silicon at a coherent Σ3 (111)[1-10] twin boundary in face-centered cubic iridium, solute coverage of 1.3 nm⁻² | PBEsol (remark: the same calculation in r2SCAN missed its lab check) | strongest-binding-site segregation energy, relative to the most stable site in bulk Ir (negative if bound): -0.12 eV